Simulation summary

Formula & Symmetry & Case & Theory & Work function [eV] \\
\hline
(1 0 0)-oriented CsK2OsO4 surface & I-4m2 & 16.0 Å thick film & DFT (PBEsol) & 3.13 \\
SrIn2Bi & Pmmn & (100) surface, 9.7 Å film & r2SCAN+SOC & 3.46 \\